Simulation summary

- TiHg (space group P4/mmm): DFT-r2SCAN number of electrons in occupied 3d states per Ti atom 3.1, Ti 3d-band center vs. EF (occupied states) -1.37 eV, number of electrons in occupied 5d states per Hg atom 9.9, Hg 5d-band center vs. EF (occupied states) -7.88 eV
- ZrNb3C4 (space group Cmmm): DFT-r2SCAN (remark: metallic, and in good metals electrons carry most of the heat) carrier thermal conductivity LσT at room temperature calculated with PBEsol 34 W/mK, Pugh's ratio B/G 1.41, longitudinal elastic wave velocity (vl) 8.72 km/s, sound velocity vT (shear mode) 5.26 km/s, mean acoustic wave velocity 5.82 km/s, Debye temperature 764 K, minimum lattice thermal conductivity κ_min 2.1 W/mK
- Co3NiZr2 (space group R-3m): DFT-r2SCAN E_f -0.26 eV/atom
- O5Ti3 (space group P2/c): r2SCAN+U shifted to the HSE06 gap refractive index extrapolated to infinite wavelength 2.49, ε_inf 6.19, index of refraction at 589 nm 2.87, birefringence Δn at long wavelengths 0.189, birefringence Δn at 589 nm 0.257, direct absorption onset at α = 1 μm⁻¹ 1.77 eV [measured: O5Ti3 (C2/m): refractive index = 2.32 (at 589 nm, greatest principal value)]
- Ni4Y3Zn2 (space group Amm2): DFT-r2SCAN Y 4d projected DOS at the Fermi level (states/eV per Y atom) 0.83, Ni 3d projected DOS at the Fermi level (states/eV per Ni atom) 0.48, Zn 3d projected DOS at the Fermi level (states/eV per Zn atom) 0.012
- La3P2Pt4 (space group C2/m): DFT-r2SCAN 46 component of the elastic stiffness tensor in Voigt notation -4.7 GPa
- Sr3As4S9 (space group Pna21): DFT-r2SCAN mean Bader atomic volume of strontium 18.9 Å³, mean Bader atomic volume of arsenic 19.2 Å³, mean Bader atomic volume of sulfur 29.0 Å³
- As2LaNi5 (space group Immm): DFT-r2SCAN bare plasma frequency ωpl 3.21 eV, Fermi velocity vF (rms) 2.69 ×10⁵ m/s, ρ0 × λ 15.1 ×10⁻¹⁶ Ω m², plasma frequency along the direction where it is lowest 3.07 eV, ωp,max 3.45 eV, product of resistivity and electron mean free path along the most favourable axis 13.9 ×10⁻¹⁶ Ω m²